Computed values

1. CoCu (P-3m1): PBEsol lowest q = 0 optical phonon frequency ν_opt (minus sign if imaginary) 90.01 cm-1
2. Co2PtPd (Pmmm): SevenNet-0 (machine-learned potential) lowest q = 0 optical phonon frequency ν_opt (minus sign if imaginary) 64.54 cm-1
3. monoclinic SnSi2Ge3 (Cm): PBEsol lowest q = 0 optical phonon frequency ν_opt (minus sign if imaginary) 60.81 cm-1
4. monoclinic Sb2SeTe2 (C2/m): PBEsol lowest q = 0 optical phonon frequency ν_opt (minus sign if imaginary) 38.22 cm-1
5. tetragonal In3P2As (I-4m2): PBE lowest q = 0 optical phonon frequency ν_opt (minus sign if imaginary) 54.63 cm-1
6. tetragonal ordered Na0.5Li0.5Cl (P4/mmm): PBEsol (remark: doubtful) lowest q = 0 optical phonon frequency ν_opt (minus sign if imaginary) 74.48 cm-1
7. orthorhombic ordered Ba1.5Sr0.5Bi (Immm): PBEsol lowest q = 0 optical phonon frequency ν_opt (minus sign if imaginary) 37.84 cm-1
8. orthorhombic NiIrSi2 (Pmc2_1): PET-OMat-S (machine-learned potential) lowest q = 0 optical phonon frequency ν_opt (minus sign if imaginary) 109.0 cm-1